hexagonal BaAgP(10-10) covered by tetragonal MnAl(001)
functional: r²SCAN+rVV10
shortest interfacial contact distance: 2.36 Å
interface dipole Δ: 0.54 eV

rhombohedral B6P(01-12) covered by trigonal Ta2C(0001)
functional: r²SCAN+rVV10
shortest interfacial contact distance: 2.34 Å
interface dipole Δ: 0.56 eV

cubic SiGe(110) covered by monoclinic NbSe3(001)
functional: r²SCAN+rVV10
shortest interfacial contact distance: 2.32 Å
interface dipole Δ: 0.25 eV

cubic InAs(110) covered by monoclinic TiO(20-1)
functional: r²SCAN+rVV10
shortest interfacial contact distance: 2.50 Å
interface dipole Δ: -1.81 eV

SiO2(001) [I-42d] covered by cubic FeRh(100)
functional: r²SCAN+rVV10
shortest interfacial contact distance: 1.92 Å
interface dipole Δ: -2.65 eV

Pm-3m VTc(111) on C2/c LuNbO4(010)
functional: r²SCAN+rVV10
shortest interfacial contact distance: 1.83 Å
interface dipole Δ: -0.20 eV

monoclinic Y2SiO5(11-1) covered by cubic PtSn2(111)
functional: r²SCAN+rVV10
shortest interfacial contact distance: 2.07 Å
interface dipole Δ: 1.58 eV

cubic antiperovskite Ca3PN(110) covered by L12 NbRh3(110)
functional: r²SCAN+rVV10
shortest interfacial contact distance: 2.16 Å
interface dipole Δ: 2.93 eV

chalcopyrite AgGaTe2(101) covered by orthorhombic ZrGe2(001)
functional: r²SCAN+rVV10
shortest interfacial contact distance: 2.51 Å
interface dipole Δ: -0.08 eV

cubic BN(110) covered by β-Ta2N(10-10)
functional: r²SCAN+rVV10
shortest interfacial contact distance: 1.67 Å
interface dipole Δ: -1.10 eV

SiO2(100) [I-42d] covered by cubic Ir(111)
functional: r²SCAN+rVV10
shortest interfacial contact distance: 2.08 Å

Ibam V6Si5(010) on R-3c Al2O3(01-12)
functional: r²SCAN+rVV10
shortest interfacial contact distance: 1.79 Å
interface dipole Δ: 1.06 eV

tetragonal KAlF4(001) covered by cubic V3Sb(100)
functional: r²SCAN+rVV10
shortest interfacial contact distance: 2.38 Å
interface dipole Δ: 2.85 eV

Fd-3m HfMo2(111) on Fm-3m Mg2Ge(111)
functional: r²SCAN+rVV10
shortest interfacial contact distance: 2.64 Å
interface dipole Δ: 2.08 eV

cubic SrTiO3(110) covered by L21 Co2FeSi(110)
functional: r²SCAN+rVV10
shortest interfacial contact distance: 1.89 Å
interface dipole Δ: 0.92 eV

I4/mmm VNi3(101) on Pnma CuSbS2(001)
functional: r²SCAN+rVV10
shortest interfacial contact distance: 2.13 Å
interface dipole Δ: -1.05 eV

tetragonal ZnF2(100) covered by cubic RhSi(100)
functional: r²SCAN+rVV10
shortest interfacial contact distance: 1.69 Å
interface dipole Δ: -1.31 eV

cubic Si(111) covered by monoclinic Ag2SiS3(10-1)
functional: r²SCAN+rVV10
shortest interfacial contact distance: 2.20 Å

cubic ErNiSb(110) covered by hexagonal Ru(10-10)
functional: r²SCAN+rVV10
shortest interfacial contact distance: 2.27 Å
interface dipole Δ: 1.13 eV

InSe(0001) [P-6m2] covered by cubic LaB6(111)
functional: r²SCAN+rVV10
shortest interfacial contact distance: 3.05 Å
interface dipole Δ: -0.45 eV

orthorhombic CaZrO3(010) covered by Pu2C3-type Y2C3(100)
functional: r²SCAN+rVV10
shortest interfacial contact distance: 2.23 Å
interface dipole Δ: 0.44 eV

tetragonal ZnGa2S4(100) covered by cubic HfW2(100)
functional: r²SCAN+rVV10
shortest interfacial contact distance: 2.47 Å
interface dipole Δ: -1.47 eV

Pnma Ni2Ge(001) on P3121 GeO2(10-10)
functional: r²SCAN+rVV10
shortest interfacial contact distance: 1.89 Å
interface dipole Δ: -2.91 eV

orthorhombic Ba2ZnSb2(010) covered by rhombohedral Sb(0001)
functional: r²SCAN+rVV10
shortest interfacial contact distance: 3.51 Å
interface dipole Δ: 1.20 eV

kesterite Cu2ZnGeTe4(001) covered by hexagonal VP(10-10)
functional: r²SCAN+rVV10
shortest interfacial contact distance: 2.22 Å
interface dipole Δ: -0.30 eV

cubic OsSi(100) covered by tetragonal WSi2(001)
functional: r²SCAN+rVV10
shortest interfacial contact distance: 2.28 Å
interface dipole Δ: -0.29 eV

rhombohedral KNdTe2(10-14) covered by tetragonal Zr2Si(211)
functional: r²SCAN+rVV10
shortest interfacial contact distance: 2.86 Å
interface dipole Δ: 0.74 eV

R-3m Bi3Se4(0001) on R-3 ZnSnF6(01-12)
functional: r²SCAN+rVV10
shortest interfacial contact distance: 2.89 Å
interface dipole Δ: -1.25 eV

P-3m1 TiTe2(0001) on Pbam Bi2Al4O9(010)
functional: r²SCAN+rVV10
shortest interfacial contact distance: 3.57 Å
interface dipole Δ: 0.05 eV

zircon-type YVO4(110) covered by hexagonal Ti2AlC(0001)
functional: r²SCAN+rVV10
shortest interfacial contact distance: 2.04 Å
interface dipole Δ: -0.05 eV

cubic ZnSe2(100) covered by hexagonal La(0001)
functional: r²SCAN+rVV10
shortest interfacial contact distance: 2.96 Å
interface dipole Δ: -0.74 eV

Pm-3m ZrRh3(100) on P-3m1 SrZn2P2(10-11)
functional: r²SCAN+rVV10
shortest interfacial contact distance: 2.26 Å
interface dipole Δ: 1.73 eV